A neutral Ta vacancy (site 3 of 3) in Hf3Ta3NbC7 in P1 (28-atom cell) was studied in HSE06, where its N(E) within ~0.4 eV of EF equals 0.165 states/eV per atom.
Ti₆C₂O in P4₂/mnm was studied in MACE-MPA-0 (machine-learned potential), where its formation energy per atom equals -1.1 eV/atom.